| Crystal | Symmetry | Theory | Computed Kane energy at the minimum direct band gap [eV] |
|---|---|---|---|
| Y3VO6 | R-3 | r²SCAN | 0.00 |